DFT results

cubic Mn-Pd-Pb compound MnPd2Pb (space group No. 225) by DFT-LDA -> formation energy per atom -0.01 eV per atom
monoclinic BaCF (space group No. 12) by HSE06 hybrid DFT (remark: doubtful: it includes the strain energy of another functional's geometry) -> formation energy per atom -2.03 eV per atom
orthorhombic ordered CdS0.75Te0.25 (space group No. 31) by PBEsol+D3(BJ) -> formation energy per atom -0.55 eV per atom
monoclinic Cd2SnO4 (dicadmium stannate) (space group No. 12) by r2SCAN meta-GGA -> formation energy per atom -1.46 eV per atom
rhombohedral ordered AlAs0.2Sb0.8 (space group No. 160) by DFT (PBEsol) -> formation energy per atom -0.16 eV per atom
orthorhombic Sc-Ni-Cu compound Sc3NiCu2 (space group No. 65) by r²SCAN+rVV10 -> formation energy per atom -0.35 eV per atom
tetragonal NaCdPO4 (sodium cadmium orthophosphate) (space group No. 82) by MACE-MPA-0+D3(BJ) (machine-learned potential) -> formation energy per atom -2.16 eV per atom
tetragonal Sr-Ni-Ga compound SrNiGa3 (space group No. 107) by r2SCAN meta-GGA -> formation energy per atom -0.46 eV per atom
monoclinic Y2S3 (diyttrium trisulfide) (space group No. 15) by AM05 (remark: doubtful: it includes the strain energy of another functional's geometry) -> formation energy per atom -2.01 eV per atom; vs experiment: Y2S3 (P21/m): formation enthalpy -2.446 eV/atom (298 K)
trigonal InAl2PBi2 (space group No. 156) by HSE06 hybrid DFT (remark: doubtful: it includes the strain energy of another functional's geometry) -> formation energy per atom -0.07 eV per atom
monoclinic ZrPt2S2Se4 (space group No. 12) by DFT-LDA -> formation energy per atom -0.80 eV per atom
orthorhombic CdPb3TeSSe2 (space group No. 38) by HSE06 hybrid DFT (remark: doubtful: it includes the strain energy of another functional's geometry) -> formation energy per atom -0.51 eV per atom
orthorhombic ZrNb3C2N2 (space group No. 47) by DFT (PBEsol) -> formation energy per atom -1.07 eV per atom
monoclinic hafnium platinum germanide HfPt2Ge3 (space group No. 6) by r²SCAN+SOC (remark: doubtful: it includes the strain energy of another functional's geometry) -> formation energy per atom -0.34 eV per atom
InGa2AlP4 (space group R3m) by MS2 (remark: doubtful: it includes the strain energy of another functional's geometry) -> formation energy per atom -0.43 eV per atom
orthorhombic Ir-Al compound IrAl5 (space group No. 47) by PET-OMAD-S (machine-learned potential) -> formation energy per atom -0.28 eV per atom
trigonal In2Ga2PAs3 (space group No. 156) by PET-OMat-S (machine-learned potential) -> formation energy per atom -0.24 eV per atom
orthorhombic ordered Mg0.75Hg0.25O (space group No. 47) by r2SCAN meta-GGA -> formation energy per atom -2.19 eV per atom
RbAlBrCl5 (space group P1) by r²SCAN+D3(BJ)-ATM (remark: doubtful: it includes the strain energy of another functional's geometry) -> formation energy per atom -1.60 eV per atom
hexagonal ordered W0.25Mo0.75S2 (space group No. 187) by r2SCAN meta-GGA (remark: doubtful: it includes the strain energy of another functional's geometry) -> formation energy per atom -0.97 eV per atom
orthorhombic Nb2O5 (diniobium pentoxide) (space group No. 40) by DFT-LDA (remark: doubtful: it includes the strain energy of another functional's geometry) -> formation energy per atom -2.83 eV per atom; vs experiment: Nb2O5 (phase not stated): formation enthalpy -1940 kJ/mol, or -2.87 eV/atom (298 K)
tetragonal ordered Ga0.5Al0.5N (space group No. 122) by SCAN (remark: doubtful: it includes the strain energy of another functional's geometry) -> formation energy per atom -1.09 eV per atom
orthorhombic Cd2Mg2S3Se (space group No. 25) by AM05 -> formation energy per atom -0.93 eV per atom
BaMg2Au2 (space group I4/mmm) by DFT (PBEsol) -> formation energy per atom -0.60 eV per atom